Simulation summary

Calculations on Ca3HfTiO7 (I4mm) (at 16 GPa) with DFT-PBEsol yield a hole mass (harmonic mean over directions) of 1.284 m_e.
Calculations on BaLiBi (P63/mmc) (+1.8% shear strain between [0001] and [1-100]) with DFT (LDA) yield a hole mass (harmonic mean over directions) of 0.124 m_e.
With r²SCAN+D3(BJ), we obtain for CdHg2Zn2Se5 (R3m) (remark: doubtful: the gap is so narrow that the bands may be inverted) a hole mass (harmonic mean over directions) of 0.097 m_e.
With DFT-r2SCAN, we obtain for Fr2NiF6 (Fm-3m) a hole mass (harmonic mean over directions) of 2.854 m_e.
Calculations on GeHF3 (P63) (at 8 GPa) with TASK yield a hole mass (harmonic mean over directions) of 2.302 m_e.
Calculations on Cd3STe2 (Imm2) (-3% biaxial strain in the (001) plane) with DFT (LDA) (remark: doubtful) yield a hole mass (harmonic mean over directions) of 0.119 m_e.
With DFT-PBEsol, we obtain for BaCu2Se2 (Pnma) (+3% biaxial strain in the (001) plane, other dimensions held) a hole mass (harmonic mean over directions) of 0.261 m_e, a median energy of the optical transitions of 3.494 eV, an energy relative to the unstrained cell of 15.61 meV/atom and a mean in-plane stress, positive in tension of 3.787 GPa.
Calculations on Pb4CdS4Te (I4/m) (+0.5% uniaxial strain along [100]) with DFT-PBEsol (remark: doubtful) yield a hole mass (harmonic mean over directions) of 0.409 m_e.
Calculations on Cd3Zn2Se3Te2 (Cm) (-1.5% uniaxial strain along [100]) with vdW-DF-cx yield a hole mass (harmonic mean over directions) of 0.434 m_e.
With DFT-r2SCAN, we obtain for Cs4Mg2Cd2Sb3As (Fmm2) (at 0.5 GPa) a hole mass (harmonic mean over directions) of 0.441 m_e.
With DFT-HSE06, we obtain for Li2PbF6 (R3) (remark: doubtful) a hole mass (harmonic mean over directions) of 4.978 m_e.
With DFT-r2SCAN, we obtain for Mg4Cd4S7Se (P3m1) a hole mass (harmonic mean over directions) of 0.649 m_e.
Calculations on Ba2CaB6O12 (R-3) with DFT-PBEsol yield a hole mass (harmonic mean over directions) of 2.457 m_e and a median energy of the optical transitions of 10.95 eV.
Calculations on ordered Hf0.5Zr0.5O2 (P-4m2) (+2.4% biaxial strain in the (001) plane, other dimensions held) with rev-vdW-DF2 (remark: doubtful) yield a hole mass (harmonic mean over directions) of 1.382 m_e.
With HISS, we obtain for CO2 (Pbcn) (at 1 GPa) (remark: doubtful) a hole mass (harmonic mean over directions) of 2.755 m_e.
Calculations on C6H16B2Cl4N2 (P-1) (+3% biaxial strain in the (001) plane) with rVV10 (remark: doubtful) yield a hole mass (harmonic mean over directions) of 4.157 m_e.
With DFT-r2SCAN, we obtain for CsOsF6 (R-3m) (-0.5% uniaxial strain along [1-100]) (remark: doubtful) a hole mass (harmonic mean over directions) of 8.180 m_e.
Calculations on ordered Mg0.6Hg0.4S (I-4m2) (on the lattice of Mg3Hg2Se5) with DFT-r2SCAN yield a hole mass (harmonic mean over directions) of 0.583 m_e, a shear modulus (Hill average) of 19.98 GPa, a Young's modulus (Hill average) of 49.28 GPa, an elastic constant C11 of 62.41 GPa and an elastic constant C12 of 8.33 GPa.
Calculations on SrSiF6 (R-3) with DFT-PBEsol (remark: doubtful) yield a hole mass (harmonic mean over directions) of 7.413 m_e.
Calculations on Mg2VO3 (Immm) with DFT-r2SCAN (remark: doubtful) yield a hole mass (harmonic mean over directions) of 3.189 m_e.
Calculations on Na2CdSTe (P3m1) with DFT-r2SCAN yield a hole mass (harmonic mean over directions) of 0.390 m_e.
Calculations on C10H14N4O3 (P-1) (at 2 GPa) with DFT (LDA) (remark: doubtful) yield a hole mass (harmonic mean over directions) of 5.718 m_e.
With DFT-PBEsol, we obtain for Hg2Cd6S7Se (P3m1) (remark: doubtful: the gap is so narrow that the bands may be inverted) a hole mass (harmonic mean over directions) of 0.213 m_e.
Calculations on PbSnS2 (Amm2) with r²SCAN+rVV10 yield a hole mass (harmonic mean over directions) of 0.213 m_e.